With DFT (r2SCAN), we obtain for a mercury-for-aluminum substitution in Mn-Al compound MnAl in P4/mmm (on 1 of 16 sublattice sites) (remark: doubtful: it includes the strain energy of another functional's geometry) an energy of substitution of 1.70 eV.
Calculations on a chlorine-for-selenium substitution (site 1 of 2) in CuBSe2 in Pna21 (on 1 of 16 sublattice sites) with DFT (r2SCAN) yield an energy of substitution of 1.20 eV.